Simulation summary

α-cristobalite SiO2(101) with 4.9 single silanols per nm², band of the O-C stretch of CH bonded to two C and O (mixed with the Si-O stretch of OH bonded to Si; the lower in wavenumber of 2 such; one mode per cell) at the reacting site after the step O-SiMe3* + [AlMe2(OiPr)]2 → O-Al2Me3(OiPr)2* + SiMe4 (earlier: SiMe3(NMe2) binds at O-H and loses NMe2 as HNMe2), 1.6 nm² cell by rev-vdW-DF2 (remark: such values missed their lab check in r2SCAN+rVV10; the product may have lower forms) -> harmonic frequency 937 cm⁻¹